- Sn2AuCuSe4 [Fmm2, no. 42]: r2SCAN+rVV10 incompressibility 36 GPa